Computed values

| Compound | Space group | System | Method | Result |
|---|---|---|---|---|
| BaPtF6 | R-3m | (10-10) surface, ending in F over 2 F and BaPt | r2SCAN | surface relaxation Δz of the outer F atoms (relative to the slab center, outward positive) -0.06 Å |
| La2Pd4GaSi3 | P-4m2 | (112) facet, PdSi-terminated, with La2Pd2GaSi beneath | r2SCAN | surface relaxation Δz of the outer Pd atoms (relative to the slab center, outward positive) -0.33 Å; surface relaxation Δz of the outer Si atoms (relative to the slab center, outward positive) -0.29 Å |
| CoPt4 | I4/mmm | (101) facet, terminated by a half layer of Co, with Pt beneath | r2SCAN | surface relaxation Δz of the outer Co atoms (relative to the slab center, outward positive) -0.39 Å |
| Y5Mg4Pd | P4/mmm | (101) facet, YMg-terminated, with YMg and YPd beneath | r2SCAN | surface relaxation Δz of the outer Mg atoms (relative to the slab center, outward positive) 0.13 Å; surface relaxation Δz of the outer Y atoms (relative to the slab center, outward positive) -0.14 Å |
| ZnBe2S3 | Fdd2 | (010) facet, ZnBeS2-terminated, with S beneath | r2SCAN | surface relaxation Δz of the outer Zn atoms (relative to the slab center, outward positive) -0.35 Å; surface relaxation Δz of the outer Be atoms (relative to the slab center, outward positive) -0.45 Å |
| Ba2ZnAsN | P21/m | (100) facet, BaN-terminated, with Ba beneath | r²SCAN+rVV10 | surface relaxation Δz of the outer Ba atoms (relative to the slab center, outward positive) -0.03 Å; surface relaxation Δz of the outer N atoms (relative to the slab center, outward positive) -0.08 Å |
| YH3 | P63cm | (11-20) surface, ending in half a plane of H over 3 H | r2SCAN | surface relaxation Δz of the outer H atoms (relative to the slab center, outward positive) 0.05 Å |
| B2 ScIr | - | (100) facet, terminated by a half layer of Sc, with Ir beneath | r2SCAN | surface relaxation Δz of the outer Sc atoms (relative to the slab center, outward positive) -0.14 Å |
| MgGa2S4 | C2/c | (010) facet, MgS2-terminated, with Ga2S2 beneath | r2SCAN | surface relaxation Δz of the outer S atoms (relative to the slab center, outward positive) 0.16 Å; surface relaxation Δz of the outer Mg atoms (relative to the slab center, outward positive) -0.40 Å |
| La9Al3O2 | P-3m1 | (0001) surface, ending in La3Al over O | r2SCAN | surface relaxation Δz of the outer La atoms (relative to the slab center, outward positive) 0.04 Å; surface relaxation Δz of the outer Al atoms (relative to the slab center, outward positive) -0.22 Å |
| GdMoO4Cl | C2/m | (001) facet, Cl-terminated, with Gd, 2 O, O and Mo beneath | r2SCAN | surface relaxation Δz of the outer Cl atoms (relative to the slab center, outward positive) -0.63 Å |
| PrCo2B2C | I4/mmm | (001) facet, terminated by a half layer of PrC, with B beneath | r2SCAN | surface relaxation Δz of the outer C atoms (relative to the slab center, outward positive) -0.94 Å; surface relaxation Δz of the outer Pr atoms (relative to the slab center, outward positive) -0.24 Å |
| YBO2Te | Cmc21 | (100) surface, ending in YBO2Te over YBO2Te | r2SCAN | surface relaxation Δz of the outer Y atoms (relative to the slab center, outward positive) -0.16 Å; surface relaxation Δz of the outer B atoms (relative to the slab center, outward positive) 0.25 Å; surface relaxation Δz of the outer O atoms (relative to the slab center, outward positive) 0.26 Å; surface relaxation Δz of the outer Te atoms (relative to the slab center, outward positive) 0.03 Å |
| C8H4ClN2OTl | P21/c | (001) facet, terminated by a half layer of H, with Cl beneath | r²SCAN+rVV10 | surface relaxation Δz of the outer H atoms (relative to the slab center, outward positive) 0.04 Å |
| CH3O3PSn | P21/c | (010) facet, H-terminated, with H and C beneath | r²SCAN+rVV10 | surface relaxation Δz of the outer H atoms (relative to the slab center, outward positive) -0.01 Å |
| ordered InTe0.75Se0.25 | P2/c | (10-1) facet, In4Te3Se-terminated, with In4Te3Se beneath | r²SCAN+rVV10 | surface relaxation Δz of the outer Te atoms (relative to the slab center, outward positive) 0.30 Å; surface relaxation Δz of the outer Se atoms (relative to the slab center, outward positive) 0.02 Å |
| CaAg4Sb2 | R-3m | (10-11) facet, terminated by a half layer of Ca, with Ag beneath | r2SCAN | surface relaxation Δz of the outer Ca atoms (relative to the slab center, outward positive) -0.35 Å |
| Ag5Pb2O6 | P-31m | (0001) facet, terminated by a half layer of Pb, with 3 O beneath | r2SCAN | surface relaxation Δz of the outer Pb atoms (relative to the slab center, outward positive) -0.16 Å |
| TiMnIrGe | F-43m | (110) surface, ending in TiMnIrGe over TiMnIrGe | r2SCAN | surface relaxation Δz of the outer Ti atoms (relative to the slab center, outward positive) 0.03 Å; surface relaxation Δz of the outer Mn atoms (relative to the slab center, outward positive) -0.13 Å; surface relaxation Δz of the outer Ir atoms (relative to the slab center, outward positive) -0.10 Å; surface relaxation Δz of the outer Ge atoms (relative to the slab center, outward positive) 0.13 Å |
| La3CuO6 | P2/m | (110) facet, O-terminated, with O and LaO beneath | r2SCAN | surface relaxation Δz of the outer O atoms (relative to the slab center, outward positive) -0.28 Å |
| NaIn | Fd-3m | (111) surface, ending in Na over In | r2SCAN | surface relaxation Δz of the outer Na atoms (relative to the slab center, outward positive) 0.36 Å |
| C8H7NdO9 | P-1 | (001) facet, terminated by O (out of HO), with O, a half layer of C, H, H (out of HO) and HO beneath | r²SCAN+rVV10 | surface relaxation Δz of the outer O atoms (relative to the slab center, outward positive) -0.06 Å |
| Ba3(BO3)2 | R-3c | (01-12) facet, O-terminated, with Ba beneath | r2SCAN | surface relaxation Δz of the outer O atoms (relative to the slab center, outward positive) -0.26 Å |
| K4Na2Si6O15 | C2/c | (100) facet, terminated by a half layer of K, with O beneath | r2SCAN | surface relaxation Δz of the outer K atoms (relative to the slab center, outward positive) -0.48 Å |